Computed values

Calculations on the reaction Ru(C6H6)(tmm)* + O* → Ru(CH2C(CH)CH2)(C6H6)* + OH* on Ru(0001) precovered with 10.1 O per nm² (1.59 nm² cell, tmm: trimethylenemethane) with rev-vdW-DF2 (remark: this method missed its lab check on clean surfaces' barriers) yield an activation energy relative to the separately adsorbed reactants of 1.05 eV.

With r²SCAN+rVV10, we obtain for the reaction Ge-O-H* + SiCl4 → Ge-O-SiCl3* + HCl (next cycle's ligand exchange; following O-H* + GeCl4 → O-GeCl3* + HCl and then O-GeCl3* + H2O → O-GeCl2(OH)* + HCl and then O-GeCl2(OH)* + H2O → O-GeCl(OH)2* + HCl and then O-GeCl(OH)2* + H2O → O-Ge(OH)3* + HCl; the grafted Ge is bonded to one O of the surface) on α-cristobalite SiO2(101) with 4.9 single silanols per nm² (1.63 nm² cell) a product bond length r(Si–O) for the newly formed bond of 1.61 Å.

Calculations on the recoil ejection of Hf from the surface of hydroxylated monoclinic HfO2(001), with 7.6 bridging OH per nm² (kick along the outward normal to the Hf atom, which has 6 Hf-O bonds to the surface and lies 1.70 Å below the highest atom, 1.06 nm² cell at 0 K) with r²SCAN+rVV10 on r²SCAN geometries (remark: not checked against measurements) yield an energy to remove a neutral Hf atom to infinity without relaxation of 25.01 eV.

With HISS, we obtain for a F interstitial defect adjacent to Si on the C site in 4H-silicon carbide (at the k site of the C sublattice, magnetization 1 μB (charge state +2) and 0 μB (charge state +1), metastable geometry in charge state +2) (remark: one charge is never the lowest (negative U); one vibration describes it poorly; such barriers missed their lab check, and real ones can be far lower) a classical hole-capture energy barrier from the crossing of the configuration-coordinate curves, initial charge +1 of 0.08 eV and a Marcus barrier for hole capture in charge state +1 of 0.03 eV.

With r²SCAN ΔSCF on r²SCAN+rVV10 geometries, we obtain for a surface Ti atom (bonded to 5 N, and to Cl and Ti of the adsorbate; level with the adsorbate-free surface's top heavy atom) beside the adsorbed product of the step TiCl4 → TiCl3* + Cl* on clean TiN(100) surface (adsorbate coverage of 0.86 per nm²) (remark: its lab check passed, but had no case like this; not fully relaxed in its magnetic state; its calibration, in a metal, may not carry over; the product may have lower forms) a Ti 2p3/2 binding energy (referenced to the Fermi level, calibrated to one measured line) of 454.63 eV.

With RPBE//r²SCAN+rVV10, we obtain for the reaction Si2Cl6(g) → Si2Cl5* + Cl* (dissociative adsorption) at the two atoms of one dimer (bare Si and bare Si) on 2×1-reconstructed Si(001) with all other surface sites terminated by Cl (computational cell spanning 2.36 nm^2) (remark: not checked against measurements) an adsorption energy prior to reaction (negative values indicate binding) of 0.46 eV and a reaction energy ΔE (separated reactants → product) of -0.16 eV.

With r²SCAN+rVV10, we obtain for the band of the symmetric C-H stretch of CH3 bonded to three Mo (one mode per cell) at the reacting site after the step NMe2* → NMe* + CH3* (earlier: NMe2 is adsorbed alone) on pristine Mo(110) slab (slab model with a cell area of 1.1 nm²) (remark: such values missed their lab check in r2SCAN+rVV10; the product may have lower forms) a harm. freq. of 2736 cm-1, a 0→1 transition wavenumber (Morse oscillator estimate) of 2582 cm-1 and an ω_harm (D in place of H) of 1970 cm-1.

Calculations on a surface O atom (bonded to H and 2 Ga; donating an H bond to Cl; 0.9 Å above the adsorbate-free surface's top heavy atom) beside reacted HCl (split into Cl (on Ga) and H (on O)) on pristine β-Ga2O3(010) (adsorbate coverage of 0.73 per nm²) with PBEsol ΔSCF on r²SCAN+rVV10 geometries (remark: its lab check passed, but had no case like this; the surface is metastable, as it has a lower form; other products may be lower) yield a binding energy Eb of the oxygen 1s level with respect to the vacuum level of the surface without adsorbates (calibrated to one measured line) of 538.06 eV and an EB(O 1s) − EB(substrate O 1s) of 1.64 eV.

With HSE06 on r²SCAN geometries, we obtain for an O atom (bonded to 1 In, 1 Ga and 1 Zn; 2.74 Å from the defect) at an O vacancy with one H 2.2 Å away (charge -1; as H on metal; the missing O was bonded to 2 Ga and 1 Zn; the metals nearest to the vacant site are Ga at 1.6 Å, Ga at 1.6 Å, Zn at 2.1 Å, Ga at 3.2 Å and Zn at 3.4 Å) in InGaZnO4 quenched into the amorphous state at 3 K ps⁻¹ (remark: such values missed their lab check; a learned potential made the glass; metals trap two of the electrons, and in HSE06 such forms are almost never as stable as charge +1) a ¹⁷O QCC (C_Q) of -4.87 MHz.

Calculations on gaseous Ta(GeH3)Cl4 (name: tetrachloro(germyl)tantalum) with G0W0@ωB97X-D3(BJ)//ωB97X-D3(BJ) (remark: not checked against measurements) yield an IE of occupied level 1, numbered from the top with degenerate levels merged of 9.6 eV, an IE of occupied level 2, numbered from the top with degenerate levels merged of 11.5 eV, an IE of occupied level 3, numbered from the top with degenerate levels merged of 11.6 eV, an IE of occupied level 4, numbered from the top with degenerate levels merged of 11.9 eV, an IE of occupied level 5, numbered from the top with degenerate levels merged of 12.2 eV and an IE of occupied level 6, numbered from the top with degenerate levels merged of 12.3 eV.

With rev-vdW-DF2, we obtain for the band of the antisymmetric C-H stretch of CH3 bonded to N (the 2nd highest in wavenumber of 3 such; 4 modes per cell) at the reacting site after the step N-H* + Hf(NMe2)4 → N-Hf(NMe2)3* + HNMe2 on (10-10) surface of β-Si3N4 bearing 4.5 NH2 and 4.5 NH per square nanometer (slab model with a cell area of 1.3 nm²) (remark: such values missed their lab check in r2SCAN+rVV10; the product may have lower forms) an ω_harm (intensity-weighted mean) of 2862 cm-1.

Calculations on vacancy-assisted Co migration in IrAl (Pm-3m, #221) (on the Al sublattice, in a pair with one Al vacancy) with RPBE on r²SCAN geometries (remark: the same calculation in r2SCAN missed its lab check) yield a diffusion activation energy at constant vacancy concentration of 2.65 eV.